DFT results

1. EtI adsorbed on dried amorphous SiO2, with strained, exposed Si and 1.4 free OH per nm², coverage 0.69 per nm², intact: r²SCAN+rVV10 (remark: one small patch, and a learned potential made the glass; the surface is metastable, as it has a lower form) shortest O-H···I hydrogen bond length, from surface H to acceptor I 2.72 angstrom, largest change in d(I–C) from the free to the adsorbed molecule 0.018 angstrom, largest change in d(C–H) from the free to the adsorbed molecule 0.006 angstrom, maximum change in C–C bond length upon adsorption -0.003 angstrom